Calculated properties

KPF6 in R-3, (11-20)-oriented surface, slab thickness = 3.7 Å; vdW-DF-cx (remark: doubtful: it includes the strain energy of another functional's geometry); specific surface energy 0.29 J/m²
La2Pd6Al in P-3m1, (10-10) surface, 19.8 Å film; HSE06 (remark: doubtful: it includes the strain energy of another functional's geometry); specific surface energy 1.28 J/m²